Compound	Theory	Remark	Result
bcc Nb(110)/monoclinic In₂Ge₂O₇(110) stack	r²SCAN+rVV10 with HSE06 band edges	this method failed a lab check: a barrier's change between two metals on one substrate	Schottky barrier Φn -0.459 eV; Schottky barrier Φp 4.34 eV
GaN/a-Al₀.₆Zn₀.₄O₀.₉₅N₀.₂₄ interface	r2SCAN	a learned potential made the glass	mass density of the insulator 3.55 g/cm³; insulator's high-frequency relative permittivity ε∞ 3.20
fcc Al(100)/tetragonal Cu₂ZnSiTe₄(001) stack	r²SCAN+rVV10 with HSE06 band edges	this method failed a lab check: a barrier's change between two metals on one substrate	Schottky barrier Φn 0.487 eV; Schottky barrier Φp 0.392 eV
β′-TaRu(110)/monoclinic In₂Ge₂O₇(111) junction	r²SCAN+rVV10	this method failed a lab check: work of separation	work of separation (WoS) 3.64 J/m^2
hexagonal MoTe₂(0001) with an antifluorite K₂S(111) overlayer	r²SCAN+rVV10 with HSE06 band edges	-	VBO (K₂S − MoTe₂) 0.215 eV; CBO (K₂S − MoTe₂) 2.36 eV
Pm-3m ErMg(110) on R-3 ZnSnF6(01-12)	r²SCAN+rVV10	this method failed a lab check: work of separation	work of separation (WoS) 5.40 J/m^2
cubic RuSi(110)/cubic GaN(110) junction	r²SCAN+rVV10	-	work of separation (WoS) 2.81 J/m^2; shortest film–substrate distance 1.74 Å; interface dipole Δ 0.803 eV
Fm-3m NiSi2(111) on Pnnm RuSb2(010)	r²SCAN+rVV10	-	shortest film–substrate distance 2.50 Å; interface dipole Δ 0.0250 eV
In₀.₁₈₇₅Al₀.₈₁₂₅N/Al₀.₁₂₅Ga₀.₈₇₅N heterostructure (substrate: GaN(0001))	HSE06 + SOC	-	CBO (Al₀.₁₂₅Ga₀.₈₇₅N − In₀.₁₈₇₅Al₀.₈₁₂₅N) -0.171 eV; calculated bandgap of In₀.₁₈₇₅Al₀.₈₁₂₅N 3.67 eV; calculated bandgap of Al₀.₁₂₅Ga₀.₈₇₅N 3.47 eV
4H-SiC/a-Ho₀.₇Si₀.₃O₁.₄₁N₀.₁₆ interface	r²SCAN with hybrid band edges	a learned potential made the glass; this method failed a lab check: barrier for electrons; 4f levels left out	ΔEc (Ho₀.₇Si₀.₃O₁.₄₁N₀.₁₆ relative to 4H-SiC) 0.978 eV
monoclinic Nb₂Se(001)/trigonal BaMg₂P₂(10-11) junction	r²SCAN+rVV10	-	shortest film–substrate distance 2.63 Å; interface dipole Δ 0.636 eV
fcc Al(111)/scheelite-type CaZnF₄(112) stack	r²SCAN+rVV10 with HSE06 band edges	this method failed a lab check: a barrier's change between two metals on one substrate	Schottky barrier Φn 1.41 eV; Schottky barrier Φp 6.41 eV
cubic InP(110) with a TiO₂(110) (P4₂/mnm) overlayer	r²SCAN+rVV10 with HSE06 band edges	-	VBO (TiO₂ − InP) -1.67 eV; CBO (TiO₂ − InP) 0.324 eV
hexagonal NbN(10-10)/cubic Cs₂PtCl₆(100) stack	r²SCAN+rVV10 with HSE06 band edges	this method failed a lab check: a barrier's change between two metals on one substrate	Schottky barrier Φn 2.13 eV; Schottky barrier Φp 1.03 eV
hexagonal Pt₂B(0001)/α-SrTa₂O₆(100) junction	r²SCAN+rVV10	this method failed a lab check: work of separation	work of separation (WoS) 0.832 J/m^2
tetragonal PbClF(001) with a rhombohedral NaErS₂(10-14) overlayer	r²SCAN+rVV10 with HSE06 band edges	4f levels left out	VBO (NaErS₂ − PbClF) 1.65 eV; CBO (NaErS₂ − PbClF) 0.497 eV
orthorhombic CaB₂O₄(001) with a cubic GaSb(110) overlayer	r²SCAN+rVV10 with HSE06 band edges	-	VBO (GaSb − CaB₂O₄) 4.17 eV; CBO (GaSb − CaB₂O₄) -2.44 eV
cubic BaO(100) with a cubic AgCl(100) overlayer	r²SCAN+rVV10 with HSE06 band edges	-	VBO (AgCl − BaO) 0.873 eV; CBO (AgCl − BaO) 0.00493 eV
SrZrO₃/BaTiO₃ heterostructure (substrate: NdScO₃(001))	a dielectric-dependent hybrid + SOC	-	VBO (SrZrO₃ − BaTiO₃) -0.902 eV; calculated bandgap of SrZrO₃ 5.88 eV; calculated bandgap of BaTiO₃ 3.15 eV
Ag(001) on Si-ended Ti3SiC2(0001) (312 MAX structure)	r²SCAN+rVV10	-	interfacial cleavage energy 2.21 J/m^2; W_adh (upper limit 2 × metal surface energy) 2.21 J/m^2; angle of contact 44.9 deg; equilibrium interface separation deq 1.99 Å
Fm-3m SrF2(111) on Pm-3m BaSnO3(100), fit 3	r²SCAN+rVV10 with HSE06 band edges	-	VBO (SrF₂ − BaSnO₃) -2.91 eV; CBO (SrF₂ − BaSnO₃) 3.58 eV
orthorhombic SrSn(111)/cubic Rb₂S(110) junction	r²SCAN+rVV10	this method failed a lab check: work of separation	work of separation (WoS) 0.616 J/m^2
ZnS(110)–Cr₃Si interface	r²SCAN with HSE06 band edges	this method failed a lab check: a barrier's change between two contacts on one III–V crystal; this method failed a lab check: a barrier's change between two nitrides or other such compounds on Si or Ge	Schottky barrier Φn 1.55 eV; Schottky barrier Φp 1.80 eV
fcc Au(100)/orthorhombic BaSiN₂(010) junction, coincidence cell 2	r²SCAN+rVV10	this method failed a lab check: work of separation	work of separation (WoS) 0.904 J/m^2